First-principles data

ReSnS₄ [P6̄m2, No. 187], +3% uniaxial strain along [1-100], other dimensions held | PBE+D3(BJ) | DOS near E_F (about ±0.2 eV) 0.340 states/eV per atom | strain energy 7.321 meV per atom | uniaxial stress σ (positive in tension) 4.349 GPa